formula & functional & total (electronic + ionic) dielectric constant & experimental value \\
\hline
orthorhombic perovskite erbium aluminate & r2SCAN meta-GGA & 16 & static permittivity 17 (at 10 GHz) \\